According to r²SCAN+rVV10//rev-vdW-DF2, the reaction Rh(EtCp)(chd)* + O* → Rh(EtCp)* + cyclo[CH(O)CHCH2CH2CHCH]* on Rh(100) (chd: 1,3-cyclohexadiene) (remark: this method puts whole depositions too far uphill) has a reaction energy at infinite separation of the adsorbed species of -2.18 eV.

At the rev-vdW-DF2 level, the reaction Ir(C2H4)2(Cp)* + O* → Ir(C2H4)2* + cyclo[CH(O)CHCHCHCH]* on Ir(211) (remark: this method puts whole depositions too far uphill; an adsorbate's ring lies on the surface, and has nearly left its metal) shows a reaction energy at infinite separation of the adsorbed species of 0.07 eV.